DFT results

The 197Au Mössbauer spectrum of AgAuSc$_3$ [#63] was studied in r2SCAN, where its quadrupole splitting (Au) equals -0.57 mm/s, its field gradient Vzz (Au) equals -5.40 ×10²¹ V/m² and its field gradient's asymmetry (Au) equals 0.16. Within HSE06 with spin–orbit coupling, Ba$_2$Se$_3$Te [#71] is found to have a undoped Seebeck coefficient (300 K) of 0 μV/K. Ge$_2$IrRu [#26] was studied in r2SCAN, where its quadrupole coupling size (Ir) equals 384 MHz and its highest NQR line (Ir) equals 201 MHz. Within r2SCAN, the 193Ir Mössbauer spectrum of Al$_8$CuIr$_2$ [#71] is found to have a quadrupole splitting (Ir) of 0.88 mm/s, a field gradient Vzz (Ir) of 5.44 ×10²¹ V/m² and a field gradient's asymmetry (Ir) of 0.52. Within r2SCAN with spin–orbit coupling, FePd [P4/nmm] is found to have a magnetic anisotropy constant of 0.67 MJ/m³, a magnetic anisotropy energy of 0.12 meV per magnetic atom, a magnetic anisotropy field of 1.2 T, a magnetic hardness parameter of 0.64 and a bound on the energy product of 416 kJ/m³. When FePd (L1_0, P4/mmm) is measured, the magnetic anisotropy constant is 1.8 MJ/m³ (K1). The 197Au Mössbauer spectrum of AuIn [#63] was studied in r2SCAN, where its quadrupole splitting (Au) equals 1.57 mm/s, its field gradient Vzz (Au) equals 14.8 ×10²¹ V/m² and its field gradient's asymmetry (Au) equals 0.06. Within r2SCAN+rVV10, the bismuth(01$\bar{1}$2)/1L-GaTe junction is found to have a spacing of 3.569 Å. Within r2SCAN with spin–orbit coupling, electrons in quartz-type boron arsenate is found to have a Seebeck coefficient at 600 K (doping 1e+21 per cm³) of -33 μV/K.